monoclinic barium calcium molybdenum oxide (Ba$_{2}$CaMoO$_{6}$) (No. 12) | HSE06 hybrid DFT | a 10.25 Å | unit-cell parameter b 5.913 Å | length of lattice vector c 5.950 Å | density 5.723 g/cm^3 | average nearest-neighbour interatomic distance 2.115 Å | β (conventional cell) 125.3 °
orthorhombic Ti$_{4}$CoCu$_{3}$ intermetallic (No. 25) | BLYP | magnetic moment 0.01 μB per atom
rhombohedral calcium platinum nickel oxide (Ca$_{2}$PtNiO$_{6}$) (No. 148) | GGA-PBEsol | density 6.613 g/cm^3 | average nearest-neighbour interatomic distance 1.984 Å | a 5.461 Å | length of lattice vector c 12.54 Å | mean bond length between the Ca site and its 9 nearest neighbours 2.524 Å
tetragonal iron gallium oxide (FeGaO$_{4}$) (No. 109), +0.8% biaxial strain in the (001) plane | HSE12s | magnetic moment 0.00 μB per atom
rhombohedral PbSi$_{7}$C$_{3}$Ge$_{5}$ (No. 160) | SCAN+rVV10 (remark: doubtful: it includes the strain energy of another functional's geometry) | formation enthalpy 0.39 eV/atom
monoclinic Hf$_{10}$PdPt intermetallic (No. 12), on the lattice of Ti10PdPt | DFT-LDA | calculated band gap 0.00 eV
trigonal Cd$_{3}$Hg$_{3}$SSe$_{5}$ (No. 156) | HSE06 hybrid DFT | V/N 28.7 Å³ per atom
monoclinic AuGa intermetallic (No. 11), on the lattice of AuAl | HISS | calculated band gap 0.00 eV [lab value: unstrained AuGa (B31): band gap 0 eV (a metal, no gap)]
CaMgTi2O6 (Pmn21) | HSE06 hybrid DFT | calculated band gap 4.08 eV
orthorhombic lithium uranium iron phosphide (LiUFe$_{4}$P$_{4}$) (No. 65) | r2SCAN meta-GGA | formation enthalpy -0.58 eV/atom
triclinic ZrICl (No. 1), Cm order | PET-MAD-S 1.6+D3(BJ) (machine-learned potential) | E − E(C2/m ordering) 34.46 meV per atom
YAuOS (Cmme) | r2SCAN meta-GGA | formation enthalpy -2.18 eV/atom
orthorhombic LaIrPd intermetallic (No. 74), +1.5% biaxial strain in the (001) plane | HSE06 hybrid DFT | V/N 19.4 Å³ per atom
La3Fe2Ge4 (C2/m), +2.4% shear strain between [100] and [010] | MACE-MPA-0 (machine-learned potential) | strain energy 1.820 meV per atom | shear stress component 1.113 GPa
WMo3Se3Te5 (P3m1), -3% biaxial strain in the (0001) plane | rev-vdW-DF2 | ⟨σ$_{∥}$⟩ (tension positive) -5.847 GPa
monoclinic InAl$_{3}$BP$_{5}$ (No. 8) | MACE-MPA-0 (machine-learned potential) | formation enthalpy -0.34 eV/atom
tetragonal CrPd$_{4}$Au$_{3}$ intermetallic (No. 139) | r2SCAN meta-GGA | density of states within about 0.2 eV of the Fermi energy 0.620 states/eV per atom | spin polarization near the Fermi level 52.01 % | maximum local spin moment 3.568 μ_B
orthorhombic AgCNSe (No. 58) | GGA-PBEsol | hole effective mass (harmonic mean over directions) 0.593 m_e | median optical transition energy 5.514 eV
In2Ga5Sb7 (R3m) | r2SCAN meta-GGA | V/N 30.7 Å³ per atom
orthorhombic InAl$_{4}$P$_{4}$Sb (No. 44), on the lattice of InAl4P4As | SevenNet-l3i5 (machine-learned potential) | G$_{VRH}$ 31.32 GPa | E$_{Hill}$ 83.17 GPa | polycrystalline Poisson's ratio ν (Hill average) 0.328 | longitudinal sound velocity v$_{l}$ (polycrystalline) 5.931 km/s | S-wave velocity of the polycrystalline material 3.001 km/s | Debye temperature from elastic constants 355.5 K
hexagonal cesium actinium selenide (CsAcSe$_{2}$) (No. 194) | SevenNet-l3i5 (machine-learned potential) | K$_{0}$ 25 GPa
triclinic C$_{9}$H$_{8}$BrNO$_{2}$ (No. 2) | r²SCAN+D3(BJ) (remark: doubtful) | CBM effective mass 3.63 m_e
21R-carborundum (No. 160), +4.5% shear strain between [1-100] and [0001] | HSE06 hybrid DFT | calculated smallest valence-to-conduction band gap at the same k-point 3.833 eV [lab value: unstrained SiC (cubic, F-43m): smallest direct gap 6.0 eV (300 K)]
C4H20B4F2N2O6 (P-1), at 3 GPa | HISS+SOC | calculated band gap 5.73 eV
rhombohedral Sc$_{4}$RhCu$_{2}$In intermetallic (No. 166) | r²SCAN-L | calculated band gap 0.00 eV
trigonal Ni$_{2}$Au$_{3}$CuSn$_{6}$ intermetallic (No. 162), +1% biaxial strain in the (0001) plane | MACE-MPA-0 (machine-learned potential) | strain energy 1.828 meV per atom | ⟨σ$_{∥}$⟩ (tension positive) 1.401 GPa
cubic PuTl$_{3}$ intermetallic (No. 221), +4.5% biaxial strain in the (111) plane | HSE06 hybrid DFT | calculated band gap 0.00 eV
hexagonal BaHSeI (No. 186) | LAK | formation enthalpy -1.44 eV/atom
InGaAs2 (R-3m) | OFR2 (remark: doubtful: it includes the strain energy of another functional's geometry) | E − E(P4/mmm ordering) -30.55 meV per atom
trigonal scandium aluminum oxide (Sc$_{9}$Al$_{3}$O$_{2}$) (No. 164) | GGA-PBEsol | a 6.171 Å | length of lattice vector c 7.565 Å | density 3.445 g/cm^3 | average nearest-neighbour interatomic distance 2.372 Å
monoclinic cesium calcium zinc sulfide (Cs$_{2}$CaZn$_{2}$S$_{4}$) (No. 12) | r2SCAN meta-GGA (remark: doubtful) | hole effective mass (harmonic mean over directions) 0.886 m_e
Ge3Si3N8 (R3) | GLLB-SC | calculated band gap 4.99 eV